Simulation summary

formula, symmetry, theory, result
Al1 Mg6 Zn1, Pm-3, PET-OMAD-S (machine-learned potential), modulus of rigidity (Hill average) 26.57 GPa; Hill Young's modulus E_H 65.74 GPa; c11 91.87 GPa; c12 16.63 GPa; c44 20.99 GPa; ν_VRH 0.237
Ag2In2GeO6, C2/m, MACE-MPA-0+D3(BJ) (machine-learned potential), modulus of rigidity (Hill average) 26.15 GPa; Hill Young's modulus E_H 70.65 GPa; ν_VRH 0.351; v_L (polycrystal) 4.311 km s⁻¹; polycrystalline transverse sound velocity 2.066 km s⁻¹; θ_D from elastic constants 279.6 K